DFT (r2SCAN) gives Ge_Al at the (112)[1-10] symmetric tilt grain boundary in θ-CuAl2 (ground-state solute position, one solute per 0.83 nm² of boundary) a shortest Ge-Cu distance from the solute of 2.43 Å, a shortest Ge-Al distance from the solute of 2.62 Å, a Bader charge of solute Ge of -1.00 e and a V_Voronoi of the Ge solute of 17.5 Å^3.